When a Ga atom (bonded to 4 O; 3.20 Å from the defect) at interstitial H (charge -1; as H on metal; nearest metals Zn at 1.7 Å, Zn at 1.7 Å, Ga at 3.1 Å, Ga at 3.2 Å and Ga at 3.4 Å) in amorphous Ga-Zn oxide (Ga:Zn = 1:1) is calculated with DFT (r2SCAN) (remark: such values missed their lab check; a learned potential made the glass; usually not the lowest form at this charge), the quadrupole coupling C_Q of ⁷¹Ga is 33.4 MHz and the field-gradient asymmetry η is 0.39.
When the reaction O-H* + O-GeH3* → (O)2GeH2* + H2 (later ligand exchange; following O-H* + Ge2H6 → O-GeH3* + GeH4; the grafted Ge is bonded to one O of the surface; GeH3 = germyl) on amorphous SiO₂ with 4.1 OH/nm² (1.45 nm² cell) is calculated with r2SCAN+rVV10 (remark: not checked against measurements; may be largely strain; one patch of a glass that a learned potential made), the reaction energy (to the separated products) is 0.52 eV, the reaction energy (to the adsorbed products, before desorption) is 0.45 eV and the desorption energy of the gaseous product is 0.07 eV.
When randomly placed Ir atoms on Rh sites in Rh in Fm-3m (25.0 per 100 lattice sites) is calculated with r2SCAN on PBEsol geometries, the density of states at the Fermi level is 1.1 states/(eV atom).
We ran PBEsol ΔSCF on r2SCAN+rVV10 geometries on a Cl atom (in Cl3Si; bonded to Si, and to Hf of the surface) of the adsorbed product of the step SiCl4 → SiCl3* + Cl* on clean (1̄11)-oriented monoclinic HfO₂ surface (coverage 0.76 per nm²) (remark: not checked against measurements; the product may have lower forms) and found that its core-level Cl 2p3/2 binding-energy shift (relative to Cl bonded to Si in gaseous SiCl4) is -1.13 eV.
We ran dielectric-dependent r2SCAN hybrid on r2SCAN geometries on the non-dissociated screw dislocation in GaP in F4̄3m, #216 (Burgers vector 1/2⟨110⟩, line along ⟨110⟩, core structure: shuffle set, in the middle of a six-membered ring, dipole array with cores 19 Å apart) (remark: the same calculation in r2SCAN missed its lab check; the lowest core is split in two, so its energy depends on the cell) and found that its core energy above that of the lowest structure in r2SCAN is 0.089 eV/Å.
We ran r2SCAN ΔSCF on HSE06 geometries on a Si atom (bonded to 4 O at 1.59 to 1.67 Å; 2.3 Å from the defect's centre; 0.9 Å into the amorphous SiO2 from the interface) at interstitial H (charge +1; 1.7 Å into the amorphous SiO2 from the interface) in a stack of monoclinic HfO2(001) on amorphous SiO2 (remark: atoms' shifts narrowly missed their lab check; one small model of the interface; the frozen core made Si's shifts 12% too large in test molecules) and found that its core-level Si 2p binding-energy shift (relative to the same atom without the defect) is 1.15 eV.
We ran PBEsol on HSE06 geometries on the Ga_Al-V_O associate in corundum (Al₂O₃) (charge +1, spin 1/2, about C1 symmetry, nucleus: O with 3 Al at 1.83 to 1.98 Å and 1 Ga at 2.05 Å, 2.05 Å from the atom with the most spin) (remark: this charge is never the stable one) and found that its isotropic ¹⁷O hyperfine coupling a is -32.9 MHz, its axial ¹⁷O hyperfine coupling b (A∥ = a + 2b) is -8.18 MHz, its quadrupole coupling eQVzz/h of ¹⁷O is 2.75 MHz and its net spin on the atom (in its Voronoi cell) is 0.051 electrons.
We ran transition-state theory on r2SCAN+rVV10 on the etch step (*Si)SnF3 → *SiF + SnF2(g) (SnF2 leaving; once the site has reacted with 2 F2; Sn in place of the reacting Si atom) on Si(100)-2×1 with the dangling bond of every dimer atom saturated by one F (1.18 nm² cell) (remark: this method missed its lab check on barriers) and found that its log10 of the rate constant of crossing the barrier in s⁻¹ (25 °C) is 1.0, its log10 of the rate constant of crossing the barrier in s⁻¹ (250 °C) is 6.0 and its log10 of the rate constant of crossing the barrier in s⁻¹ (600 °C) is 8.8.
We ran RPBE//r2SCAN+rVV10 on the reaction HCl(g) → HCl(surface, split or whole) on rearranged bare β-Ga₂O₃(010) after HCl adsorption to a coverage of 10.2 nm⁻² (1.37 nm² cell) (remark: not checked against measurements; a rebuilt layer, which a real surface needn't reach) and found that its mean reaction energy (from zero up to this coverage) is -0.94 eV and its mean reaction energy (from 7.3 per nm² up to this coverage) is -0.50 eV.
When the first transition state in the aqueous cleavage of the Ge-O bond of Ge(SiH3)3-OH (a cluster model of SiGe) by acid hydrolysis with H3O⁺ (3 further explicit waters, etchant at 1 mol/L, associative path; at this point: Ge-O forms and H transfer) is calculated with B3LYP-D4/C-PCM, the Ge-O distance (bond to the leaving group) is 1.919 Å and the magnitude of the imaginary frequency is 338 cm-1.
We ran HSE06 on r2SCAN geometries on an O atom (neighbours Zn at 2.00 Å (which has 4 O), In at 2.05 Å (3 O), In at 2.18 Å (6 O), In at 2.26 Å (6 O); 3.74 Å from the defect) at an O vacancy holding one H (charge 0; as H on metal; the missing O was bonded to 2 In and 1 Zn; nearest metals Zn at 1.9 Å, In at 2.1 Å, In at 2.9 Å, In at 3.2 Å and In at 3.4 Å) in amorphous In-Zn oxide (In:Zn = 1:1) (remark: not checked against measurements; a learned potential made the glass; it may ionize in a larger cell; this form is never the stable one in HSE06) and found that its isotropic ¹⁷O hyperfine coupling is -41.6 MHz, its principal ¹⁷O hyperfine value (smallest in size) is -32.4 MHz, its principal ¹⁷O hyperfine value (middle in size) is -33.0 MHz and its principal ¹⁷O hyperfine value (largest in size) is -59.3 MHz.
We ran HSE06 at r2SCAN's lattice on interstitial H in zinc-blende ZnS in F-43m (charge -1, C2v symmetry, local vibrational mode: the highest of 3) and found that its harmonic wavenumber (64-site cell, one k-point) is 1252 cm-1.
We ran DFT (r2SCAN) on the C_Ge-Oᵢ associate in α-Ge (at the measured lattice, charge 0, Cs symmetry, atom: the defect's O, with 2 Ge as neighbours) and found that its on-site force constant (stiffest axis, with all other atoms held) is 39.9 eV/Å², its on-site force constant (middle axis, with all other atoms held) is 6.41 eV/Å² and its on-site force constant (softest axis, with all other atoms held) is 0.76 eV/Å².
When the Rh-F complex formed by replacing two Cu atoms with one Rh and one F in Cu in Fm3̄m, #225 (108-site supercell) is calculated with RPBE on rescaled r2SCAN geometries (remark: not checked against measurements; only an order of magnitude, with no vibrational entropy), the log10 of the equilibrium pairing constant (the pairs' concentration over the product of the lone atoms', all per host atom, in dilute solution at 100 °C) is 0.4 and the log10 of the equilibrium pairing constant (the pairs' concentration over the product of the lone atoms', all per host atom, in dilute solution at 400 °C) is 0.4.
We ran spin-polarized r2SCAN+rVV10 on geometries relaxed without spin on a shorted capacitor of polar (Pca21) ZrO2 (001) between Ti-ended TiN(111) electrodes (8 cation planes thick, rock-salt TiN strained to fit the film, abrupt single-domain model, polarization counted from cubic fluorite, with 1 O added for each outermost cation at its top interface, polarized away from the top interface) (remark: not checked against measurements; includes any change in the interface's reconstruction) and found that its energy change from the stoichiometric interface (relative to O2 at 0 K, uncorrected) is -5.29 eV per O added.
We ran hybrid DFT (HSE06) on the Al_Si-Si_N associate in β-Si₃N₄ (charge +1, spin 1/2, on the N site with 3 Si at a mean 1.73 Å, about C1 symmetry, nucleus: Si with 3 N at 1.71 to 1.73 Å and 1 Si at 2.21 Å, 2.21 Å from the atom with the most spin) (remark: this charge is never the stable one) and found that its net spin on the atom (in its Voronoi cell) is 0.031 electrons, its net s spin on the atom (in its PAW sphere) is 0.003 electrons, its net p spin on the atom (in its PAW sphere) is 0.009 electrons and its net d spin on the atom (in its PAW sphere) is 0.004 electrons.
We ran r2SCAN+rVV10 on the reaction C=C + NH3 → C(NH2)-CH of one molecule with one C=C bond in hydrogenated amorphous carbon (a-C:H) with 36% H (modelled as C96H54) (at one 1.36 Å bond picked for a low transition state, with the attacked C bonded to 3 C, and the double bond's other C to 3 C at angles of 117° and 124° to the bond) (remark: barely checked against measurements; the glass is a bond-switching model; probably about 0.2 eV too low, to judge by coupled cluster on molecules) and found that its transition-state energy (relative to the free gas and the empty glass) is 1.68 eV and its activation barrier (from the molecule's lowest state beside the bond) is 1.11 eV.
When CH₃N(CH₃)CH₂C(CH₃)O on the Al-terminated (100) surface of NiAl is calculated with rev-vdW-DF2, the zero-point energy change on adsorption is 0.06 eV, the net Bader charge on the adsorbate is -1.67 e, the work function change on adsorption (one adsorbate per 1.0 nm²) is -0.75 eV and the highest harmonic wavenumber of the adsorbate is 3017 cm-1.
We ran RPBE on Sn at the Rh(111)/TiN(111) coincidence interface with Ti-terminated TiN (one solute atom per 1.00 nm², matched at 16:13 surface cells, rotated by 13.9°, TiN strained by -0.4% and -0.4%) (remark: the same calculation in r2SCAN missed its lab check; an idealized interface, with no sites tried inside the TiN; the conductor would break within itself first) and found that its Rice-Wang change in the work of separation per solute atom (negative if embrittling) (solute on the Rh fracture surface) is -1.08 eV.
When oxygen interstitial (O_i) in amorphous InGaZnO₄ (at a site where it rests at charge 0 as a peroxide ion, with O bonded to Ga at 2.00 Å, Zn at 2.28 Å, and O bonded to Ga at 1.93 Å, Zn at 2.14 Å, In at 2.43 Å) is calculated with DD-PBE0 (remark: a learned potential made the glass; not checked against measurements, and a related check on crystals missed; a single hole may be bound too weakly; one site in one model), the transition level below conduction band (0/-1) is 1.18 eV, the transition level below conduction band (-1/-2) is 1.63 eV, the transition level above valence band (0/-1) is 2.12 eV and the transition level above valence band (-1/-2) is 1.67 eV.
When chlorine incorporated in place of oxygen in the amorphous In₂O₃ network (at an O site originally bonded to In at 2.10 Å, In at 2.18 Å, In at 2.21 Å, In at 2.22 Å) is calculated with hybrid DFT (HSE06) (remark: a learned potential made the glass; not checked against measurements; one site in one model; includes a lasting rearrangement of the glass), the reaction energy of filling the O vacancy (negative if favourable) (from ½Cl2, charge +2 when empty and +1 when filled, Fermi level at the conduction band minimum) is -0.92 eV.
We ran optB88-vdW//rev-vdW-DF2 on the reaction NH3* → NH2* + H* on Ru(0001) precovered with 2.9 CH2CHCH2 per nm² (1.02 nm² cell) (remark: not checked against measurements) and found that its reaction energy (each species adsorbed separately) is -0.37 eV.
We ran DFT (r2SCAN) on the point defect Os_Ti in rutile TiO₂ (net spin 2 μB at charge 0 and 1 μB at charge -1) (remark: depends on the cell's size) and found that its mass-weighted displacement ΔQ between the charge states (0/-1) is 1.65 amu^½ Å and its largest displacement of an atom between the charge states (0/-1) is 0.08 Å.
We ran DFT (r2SCAN) on an In atom (bonded to 6 O; 2.81 Å from the defect) at interstitial H (charge +1; as a hydroxyl; nearest metals In at 2.6 Å, In at 2.7 Å, In at 2.7 Å, In at 2.8 Å and In at 2.8 Å) in amorphous In-Zn-O with In:Zn = 5:1 (remark: such values missed their lab check, which had only other elements; a learned potential made the glass) and found that its quadrupole coupling C_Q of ¹¹⁵In is -139 MHz and its field-gradient asymmetry η is 0.57.
When the reaction Hf(CH3O)(MeCp)2* → Hf(MeCp)2* + CH3O* on Hf/N-terminated HfN(100) is calculated with r2SCAN+rVV10//rev-vdW-DF2 (remark: the same calculation in rev-vdW-DF2 missed its lab check), the activation barrier from the adsorbed reactant is 1.10 eV.
We ran PBEsol on HSE06 geometries on the B_Mg-Ti_Mg associate in MgO in Fm3̄m, #225 (charge +2, spin 1/2, about C1 symmetry, nucleus: Ti with 6 O at 1.97 to 2.15 Å, part of the defect and with the most spin) and found that its net spin on the atom (in its Voronoi cell) is 0.854 electrons.
When the aqueous cleavage of the Si-Si bond of SiH(NH2)2-SiH3 (a cluster model of silicon-rich nitride) by F⁻ (3 further explicit waters, etchant at 1 mol/L, associative path) is calculated with r2SCAN-D4/SMD//B3LYP-D4 (remark: this method missed its lab check), the Gibbs energy of the reactant complex relative to the separated reactants (25 °C) is 29.4 kJ/mol, the Gibbs energy of the first transition state relative to the separated reactants (Si-F forms, 25 °C) is 36.7 kJ/mol, the Gibbs energy of the first intermediate relative to the separated reactants (adduct, 25 °C) is 24.2 kJ/mol, the Gibbs energy of the second transition state relative to the separated reactants (Si-Si breaks, 25 °C) is 50.7 kJ/mol, the Gibbs energy of the second intermediate relative to the separated reactants (with the bond broken and a new group on the center, 25 °C) is 33.8 kJ/mol and the Gibbs energy of the third transition state relative to the separated reactants (H transfer, 25 °C) is 42.9 kJ/mol.
When the reaction Ni(tmeda)Cl2* → NiCl2* + tmeda* on Ni/Si-terminated NiSi(010) (axes b < a < c) (tmeda: tetramethylethylenediamine) is calculated with harmonic transition-state theory on optB88-vdW//rev-vdW-DF2 (remark: the same calculation in rev-vdW-DF2 missed its lab check on barriers; the surface itself rearranges; it probably has a faster way to split; further bonds break past the saddle), the log10 of the forward rate constant in s⁻¹ (200 °C) is 4.0, the log10 of the forward rate constant in s⁻¹ (300 °C) is 5.9, the log10 of the forward rate constant in s⁻¹ (400 °C) is 7.2, the log10 of the backward rate constant in s⁻¹ (300 °C, per site at unit coverages) is 4.6 and the log10 of the reaction probability per collision from the gas (300 °C) is 0.0.
When a regular Si-Si bond with added H near the interface of SiO2 on relaxed Si0.25Ge0.75(001) (0.7 Å into the Si0.25Ge0.75 from interface 2) is calculated with HISS (remark: one site in one model; shallow levels aren't counted; the passivant doesn't stay bonded at the defect; the defect moves or rebonds away from this site; its rebonding leaves an atom further out short of a bond), the stable charge with the Fermi level at the VBM of Si0.25Ge0.75 is 1 e and the stable charge with the Fermi level at the CBM of Si0.25Ge0.75 is -1 e.
When interstitial H in amorphous In-Ga-Zn oxide (In:Ga:Zn = 1:2:1) (171-atom sample no. 5) is calculated with r2SCAN + transition-state theory (remark: a learned potential made the glass; the activation energy is too high, to judge by measurements), the log10 of the defect's diffusivity in cm²/s (charge +1, at 100 °C) is -15.2, the log10 of the defect's diffusivity in cm²/s (charge +1, at 200 °C) is -12.3, the log10 of the defect's diffusivity in cm²/s (charge +1, at 300 °C) is -10.4 and the log10 of the defect's diffusivity in cm²/s (charge +1, at 400 °C) is -9.2.
We ran PBE0-D3(BJ)//ωB97X-D3(BJ) on the gas-phase dissociative ionization e⁻ + SbMe2(OiPr) → SbMe2⁺ + OiPr + 2 e⁻ (remark: not checked against measurements) and found that its thermochemical threshold energy at 0 K is 10.39 eV.
We ran ωB97X-D3(BJ) on the gas-phase conversion of SiCl(CH₃)₂(NH₂) to SiCl(CH₃)(NH₂)₂ via protonolysis by NH₃ with release of CH₄ and found that its reaction entropy at 298 K and 1 bar is -4.3 J/(mol K) and its zero-point contribution to the reaction enthalpy is -0.5 kJ/mol.